- clean (100) surface of silicon with buckled dimers in a p(2×2) arrangement, one impact of a neutral 50 eV Kr atom, normally incident, aimed 1.79 Å from a top-layer Si atom and 0.84 Å from one 1.4 Å deep, substrate temperature 0 K, depths relative to the highest substrate atom, negative above it: r2SCAN molecular dynamics (remark: one trajectory, not a mean) projectile kinetic energy at 38.1 fs 30.69 eV, projectile kinetic energy at 39.6 fs 28.63 eV, projectile kinetic energy at 116.7 fs 1.61 eV, projectile kinetic energy at 314.7 fs 1.48 eV, projectile kinetic energy at 524.7 fs 1.28 eV, projectile kinetic energy at 704.7 fs 1.42 eV
- O vacancy (V_O) near the interface in Al-doped HfO2 on SiO2 on Si(001), 0.8 Å into the amorphous SiO2 from interface 2, the first interface of SiO2 with HfO2, total charge 0, reaction: Si-Si + a free H atom → Si• + H-Si, or a bridge of H: LC-ωPBE (remark: one path at one site in one model; may include a change elsewhere in the stack; not checked against measurements) initial-state energy vs. neutral site plus a gas-phase H atom 0.13 eV, energy of the transition state relative to the neutral site alone and a free H atom 0.18 eV, final-state energy referenced to the neutral site and a free hydrogen atom -0.76 eV
- pristine Au(111), ordered monolayer of the phosphonic acid C4H11O3P (R-PO(OH)2 → RPO3* + H2, R = butyl), packing density 4.58 molecules/nm², 1 per supercell: r2SCAN+rVV10 on rev-vdW-DF2 geometries (remark: not checked against measurements; without the herringbone reconstruction) energy change per molecule on reaction of the gas with the uncoated surface (negative if energy is released) 0.96 eV, work function of the unfunctionalized surface 5.25 eV
- short-circuited Cr(111)/HfO2(111)/Cr(111) capacitor with the film in the ferroelectric Pca2_1 phase, 6 cation monolayers, bcc chromium epitaxially strained to the film, atomically sharp interfaces, single domain, P measured from cubic fluorite: PBEsol on r2SCAN+rVV10 geometries (remark: the same calculation in r2SCAN+rVV10 missed its lab check; the electrode is strained by up to 5.6%; sensitive to spin; includes any change in the interface's bonding) Φn(P away from electrode) − Φn(P toward electrode) -0.41 eV
- Cu [Fm-3m], Co-N pair (Co on Cu's site and interstitial N), 108-site supercell: r2SCAN distance between the cobalt and nitrogen atoms in the most energetically favorable arrangement found 1.79 Å
- O-deficient site (V_O) with 2 F added, close to the a-HfO2/a-InGa3Zn2O8 interface, at a depth of 2.0 Å in amorphous HfO2 from interface 1: HSE06 (remark: one site in one model; includes a wider rearrangement of the stack; a lower state of another sort isn't counted; a lower structure may be missing; not checked against measurements) binding energy of 2 F atoms relative to separate interstitials 4.0 Å into amorphous HfO2 (positive if bound), Fermi level at the amorphous InGa3Zn2O8 valence-band edge 3.74 eV, EB (bound if positive) relative to 2 separate interstitial F atoms at 4.0 Å in a-HfO2, for EF = E_midgap(a-InGa3Zn2O8) 0.88 eV
- GaN [P63mc], cleavage through a sheet of P on N sites in the (10-10) plane, wurtzite structure, 1.51 P per nm² or 1 per 4 primitive cells of the plane, neutral cell, cut between atomic planes 1.84 Å apart, with Ga and N outermost on both sides: r2SCAN traction at a rigid opening displacement of 0.25 Å 31.1 GPa, traction at a rigid opening displacement of 0.45 Å 35.5 GPa, traction at a rigid opening displacement of 0.65 Å 32.8 GPa, traction at a rigid opening displacement of 0.9 Å 26.9 GPa, traction at a rigid opening displacement of 1.4 Å 13.8 GPa, traction at a rigid opening displacement of 2.2 Å 3.97 GPa
- rutile tin(IV) oxide, Zn_Sn-N_O complex, spin-1/2 center with charge +2 and roughly C1 symmetry: DD-PBE0 on HSE06 geometries integrated spin density summed over all N sites 0.62 electrons, integrated spin density summed over all O sites 0.33 electrons, integrated spin density summed over all Sn sites 0.02 electrons, integrated spin density summed over all Zn sites 0.03 electrons